Ru2Rh (C2/m) by r2SCAN => CIELAB lightness L* 88, CIE 1976 a* coordinate -2, b* (CIELAB color) -1, chroma C* 2
Zr12In3Al (P4/mmm) by r2SCAN => CIELAB lightness L* 80, CIE 1976 a* coordinate -2, b* (CIELAB color) 1, chroma C* 2
CuAuAl (I4mm) by r2SCAN => CIELAB lightness L* 82, CIE 1976 a* coordinate 7, b* (CIELAB color) 6, chroma C* 10
Y2Cu3Ga4Al (P-4m2) by r2SCAN => CIELAB lightness L* 77, CIE 1976 a* coordinate -1, b* (CIELAB color) 3, chroma C* 3
MgRh4 (I4/m) by r2SCAN => CIELAB lightness L* 89, CIE 1976 a* coordinate 0.00, b* (CIELAB color) 2, chroma C* 2
BaLa4Se5 (C2/m) by r2SCAN+rVV10 => CIELAB lightness L* 52, CIE 1976 a* coordinate -7, b* (CIELAB color) 24, chroma C* 25
Mg14ZrAl (Amm2) by r2SCAN => CIELAB lightness L* 91, CIE 1976 a* coordinate 1, b* (CIELAB color) 0.00, chroma C* 1
ScCuSi2 (Cmcm) by r2SCAN => CIELAB lightness L* 79, CIE 1976 a* coordinate -1, b* (CIELAB color) 1, chroma C* 1
YZn3Ga2 (C2/m) by r2SCAN => CIELAB lightness L* 81, CIE 1976 a* coordinate 2, b* (CIELAB color) -1, chroma C* 2
Sr4AuN2 (Cmcm) by r2SCAN+rVV10 => CIELAB lightness L* 65, CIE 1976 a* coordinate 3, b* (CIELAB color) 2, chroma C* 4
Ba3Pt2In3 (Cmcm) by r2SCAN => CIELAB lightness L* 72, CIE 1976 a* coordinate 4, b* (CIELAB color) 2, chroma C* 5
BaAl2 (Imma) by r2SCAN => CIELAB lightness L* 80, CIE 1976 a* coordinate 0.00, b* (CIELAB color) -4, chroma C* 4
Mg2Ag9Ga (P4/mmm) by r2SCAN => CIELAB lightness L* 91, CIE 1976 a* coordinate 0.00, b* (CIELAB color) 17, chroma C* 17
TaRhPt (Imm2) by r2SCAN => CIELAB lightness L* 77, CIE 1976 a* coordinate 2, b* (CIELAB color) -3, chroma C* 4
LaRhGa4Ge2 (P4/mmm) by r2SCAN => CIELAB lightness L* 80, CIE 1976 a* coordinate 3, b* (CIELAB color) 2, chroma C* 4
Hf2AgZn3 (Fmmm) by r2SCAN => CIELAB lightness L* 79, CIE 1976 a* coordinate 1, b* (CIELAB color) 9, chroma C* 9
K2Cu2IrO6 (R-3m) by r2SCAN+U => CIELAB lightness L* 66, CIE 1976 a* coordinate 1, b* (CIELAB color) 0.00, chroma C* 1
ordered Hf0.5Zr0.5Ag3 (Pmm2) by r2SCAN => CIELAB lightness L* 78, CIE 1976 a* coordinate -1, b* (CIELAB color) 7, chroma C* 7
Sc3RuCu2 (P4/mmm) by r2SCAN => CIELAB lightness L* 74, CIE 1976 a* coordinate -4, b* (CIELAB color) 6, chroma C* 7
Ta4CN (C2/m) by r2SCAN => CIELAB lightness L* 77, CIE 1976 a* coordinate 0.00, b* (CIELAB color) 3, chroma C* 3
Ba4Pt3Au (Pmm2) by r2SCAN => CIELAB lightness L* 72, CIE 1976 a* coordinate -1, b* (CIELAB color) -1, chroma C* 2
SrScRuO6 (P312) by r2SCAN => CIELAB lightness L* 64, CIE 1976 a* coordinate 2, b* (CIELAB color) 0.00, chroma C* 2
Sr2CaLaO4 (P2/m) by r2SCAN => CIELAB lightness L* 22, CIE 1976 a* coordinate 28, b* (CIELAB color) -2, chroma C* 28
HoCuPb (P63mc) by r2SCAN => CIELAB lightness L* 80, CIE 1976 a* coordinate 0.00, b* (CIELAB color) 7, chroma C* 7
Sc5Au4Al (P4/mmm) by r2SCAN => CIELAB lightness L* 71, CIE 1976 a* coordinate 6, b* (CIELAB color) 7, chroma C* 9
Ba3Au4Sb4 (C2/m) by r2SCAN+rVV10 => CIELAB lightness L* 74, CIE 1976 a* coordinate 1, b* (CIELAB color) 3, chroma C* 3
Au4SnSb3 (Pm-3m) by r2SCAN => CIELAB lightness L* 92, CIE 1976 a* coordinate 0.00, b* (CIELAB color) -1, chroma C* 1
LaIrAs (I41md) by r2SCAN => CIELAB lightness L* 75, CIE 1976 a* coordinate -2, b* (CIELAB color) 5, chroma C* 5
ZrZn (Pnma) by r2SCAN => CIELAB lightness L* 78, CIE 1976 a* coordinate 2, b* (CIELAB color) -1, chroma C* 2
BaAuZn2 (R3m) by r2SCAN => CIELAB lightness L* 83, CIE 1976 a* coordinate -6, b* (CIELAB color) 23, chroma C* 24
Ni3C (Pnma) by r2SCAN => CIELAB lightness L* 79, CIE 1976 a* coordinate 2, b* (CIELAB color) 5, chroma C* 6
La6SiAs2Te3 (C2/m) by r2SCAN+rVV10 => CIELAB lightness L* 61, CIE 1976 a* coordinate -5, b* (CIELAB color) -5, chroma C* 7